First-principles data

formula; space group; case; method; remark; result
SrCuBi; P6̄m2, no. 187; -; PET-OMAD-S (machine-learned potential); -; lowest q = 0 optical phonon frequency ν_opt (minus sign if imaginary) 58.42 cm^-1
CaRhNiSi₂; I4̄m2, no. 119; -; r2SCAN meta-GGA; -; V/N 16 A^3/atom
FeMn₄CoPt₄; Amm2, no. 38; -; r2SCAN meta-GGA; doubtful; V/N 14 A^3/atom
HfMoGa6; P4/mmm; neutral Hf-on-Ga antisite (next to 8 Ga and 4 Hf), 32-atom cell; v2-sregTM; -; electronic density of states near the Fermi level (within about 0.4 eV) 0.427 states/eV per atom
Sr₃AsBi; Pmmn, no. 59; (100)-oriented surface, 9.6 Å thick; DFT (PBEsol); -; electron affinity 3.5 eV
RbK₂Tl₃I₆; C2/m, no. 12; -; TPSS; -; CBM effective mass 0.45 m0
Zr₃CoGe₂; Pnma, no. 62; (001)-oriented surface, 5.2 Å thick; DFT (PBEsol); -; calculated electronic band gap 0.0 eV
ScB₄; P4/mbm, no. 127; (100)-oriented surface, 3.5 Å thick; r2SCAN meta-GGA; -; "average nearest-neighbor distance 1.771 Å; film thickness (nucleus to nucleus) 2.410 Å; shortest interatomic distance d_min 1.518 Å"
Ga₃NP₂; Imm2, no. 44; neutral Ga vacancy (next to 1 N), 30 atoms per supercell, pure elements as reference; DFT-LDA; doubtful: it includes the strain energy of another functional's geometry; defect formation enthalpy ΔH_f 4.2 eV
Ti₃NbC₂N₂; R3m, no. 160; Si-on-C substitution (next to 6 Ti), substituted fraction x = 1/8; BEEF-vdW; -; electronic density of states near the Fermi level (within about 0.4 eV) 0.394 states/eV per atom
In₄GaAl₃P₈; Pm, no. 6; -; DSH; -; "calculated largest gap near E_F 2.082 eV; calculated E_gap (HOMO-LUMO) 2.082 eV"
VRh₈; I4/mmm, no. 139; -; r2SCAN+SOC; -; calculated electronic band gap 0.0 eV
SnPt₃S₈; -; neutral Sn-on-Pt antisite defect (site 1 of 2) in a sheet, cell size N_atoms = 36; HSE06 hybrid DFT; -; IP 6.9 eV
BiMnO3; Pnma; (001) surface, 10.8 Å film; HSE06 hybrid DFT; -; maximum local spin moment 3.518 μB
PtAgO₂; C2/m, no. 12; (110)-oriented surface, 8.8 Å thick; r2SCAN meta-GGA; -; IP 5.7 eV
Fe3PtNi2; Cmmm; (100) surface, 3.6 Å film; DFT (PBEsol); -; magnetic moment 1.8 μB/atom
In₄Al₃Sb₇; Cm, no. 8; neutral Al vacancy (site 3 of 3), 42 atoms per supercell, pure elements as reference; HSE06 hybrid DFT; doubtful: it includes the strain energy of another functional's geometry; defect formation enthalpy ΔH_f 3.0 eV
Sc₄AgZn; P4/mmm, no. 123; -; PET-OMat-S (machine-learned potential); -; K_0 64 GPa
In₂Al₃As₅; Cm, no. 8; (010)-oriented surface, 8.3 Å thick; mBEEF; doubtful: it includes the strain energy of another functional's geometry; E_surf 0.7 J/m^2
4Hb-TaSe2; P63/mmc; -; rev-vdW-DF2; -; electronic density of states near the Fermi level (within about 0.4 eV) 0.574 states/eV per atom
NiCu₂Al₂; Cm, no. 8; -; vdW-DF3-opt2; -; electronic density of states near the Fermi level (within about 0.2 eV) 0.275 states/eV per atom
ZrBr₂I₂; P1̄, no. 2; neutral Br vacancy, 30 atoms per supercell, pure elements as reference; rVV10; doubtful: it relaxed to a cell whose proportions differ from the given one's by over 8%; defect formation enthalpy ΔH_f 2.9 eV
La₃NiIn₃Ge₂; P6̄2m, no. 189; (101̄0)-oriented surface, 6.5 Å thick; r2SCAN meta-GGA; -; E_surf 0.9 J/m^2
SrCu2AsSb; P4/nmm; (100) surface, 6.6 Å film; HSE06 hybrid DFT; -; work function Φ 4.2 eV
Pb₄S₂SeTe; R3̄m, no. 166; (101̄0)-oriented surface, 6.2 Å thick; HSE06 hybrid DFT; -; calculated minimum direct energy gap 0.851 eV
CsCu₃S₂; P3̄m1, no. 164; neutral S vacancy, cell size N_atoms = 36; HSE06 hybrid DFT; -; "calculated largest gap near E_F 2.753 eV; calculated E_gap (HOMO-LUMO) 2.753 eV"
Zr₄P₃S; R3̄m, no. 166; neutral S vacancy, 32 atoms per supercell, pure elements as reference; r2SCAN+SOC; doubtful: it includes the strain energy of another functional's geometry; defect formation enthalpy ΔH_f 3.2 eV
AuAgCuIn3; C2/m; neutral Cu vacancy, 36-atom cell; DFT (PBEsol); -; electronic density of states near the Fermi level (within about 0.4 eV) 0.345 states/eV per atom
Ti₃Pt₂PdZn₂Al; Amm2, no. 38; neutral Pt-on-Zn antisite defect, cell size N_atoms = 27; r2SCAN meta-GGA; -; electronic density of states near the Fermi level (within about 0.4 eV) 0.668 states/eV per atom
Ga₄PAs₃; P4̄m2, no. 115; Ge-on-P substitution, substituted fraction x = 1/4; HSE06 hybrid DFT; doubtful: it includes the strain energy of another functional's geometry; substitution energy 1.8 eV
Pb4Sn4S4Te3Se; Cm; -; r2SCAN meta-GGA; -; formation energy per atom -0.5 eV per atom
SrCaZn₂Si₂; P3̄m1, no. 164; -; DFT-LDA; doubtful: it includes the strain energy of another functional's geometry; formation energy per atom -0.5 eV per atom